glassy La2Hf2O7, reaction La-O + NH3 → La-NH2 + H-O of one molecule with one La-O bond, single 2.43 Å bond chosen for low E_TS, 5 O around the attacked La, 1 Hf and 2 La around the leaving O, whose other bonds make 118° and 129° with this one by transition-state theory on r2SCAN+rVV10 (remark: not checked against measurements; a learned potential made the glass; other bonds change too; the attacked bond doesn't fully break; no tunnelling or back reaction) -> log10 of the attempt frequency in s⁻¹ at 25 °C, including the zero-point energy factor 15.1, log10 of the attempt frequency in s⁻¹ at 400 °C, including the zero-point energy factor 13.9, log10 of the attempt frequency in s⁻¹ at 900 °C, including the zero-point energy factor 13.6
amorphous SiO2 with one OH group to six Si (modelled as Si36O75H6), reaction Si-O + CH3OH → Si-OCH3 + H-O of one molecule with one Si-O bond, at one 1.64 Å bond picked as typical, with the attacked Si bonded to 4 O, and the leaving O to 2 Si at an angle of 132° to the bond by transition-state theory on r2SCAN+rVV10 (remark: not checked against measurements; the glass is a bond-switching model; leaves out any barrier to the bond's final parting; no tunnelling or back reaction) -> log10 of the attempt frequency in s⁻¹ at 25 °C, including the zero-point energy factor 11.9, log₁₀ of the elementary-step rate constant in s⁻¹ once the molecule has reached the bond, at 400 °C -4.0, log10 of the attempt frequency in s⁻¹ at 400 °C, including the zero-point energy factor 10.9, log₁₀ of the elementary-step rate constant in s⁻¹ once the molecule has reached the bond, at 900 °C 2.1, log10 of the attempt frequency in s⁻¹ at 900 °C, including the zero-point energy factor 10.6
glassy TeO2, reaction Te-O + H2O → Te-OH + H-O of one molecule with one Te-O bond, site selected as typical, Te–O distance 2.13 Å, first shell of 4 O for the attacked Te and 2 Te for the leaving O, Te–O–Te = 132° by transition-state theory on r2SCAN+rVV10 (remark: not checked against measurements; a learned potential made the glass; other bonds change too; no tunnelling or back reaction) -> log10 of the attempt frequency in s⁻¹ at 900 °C, including the zero-point energy factor 13.4
a-SiBCN (8 at.% H, Si28B24N54C8H10 supercell), reaction B-C + CH3OH → B-OCH3 + H-C of one molecule with one B-C bond, at one representative 1.6 Å B–C bond, attacked B coordinated by 2 N and 1 C, leaving C by 2 B and 2 Si at 92°, 118° and 121° to that bond by transition-state theory on r2SCAN+rVV10 (remark: not checked against measurements; the glass is a bond-switching model; other bonds change too; includes the molecule's move from another atom, where it may react more easily; no tunnelling or back reaction) -> log10 of the attempt frequency in s⁻¹ at 25 °C, including the zero-point energy factor 13.3, log10 of the attempt frequency in s⁻¹ at 400 °C, including the zero-point energy factor 12.2, log10 of the attempt frequency in s⁻¹ at 900 °C, including the zero-point energy factor 11.9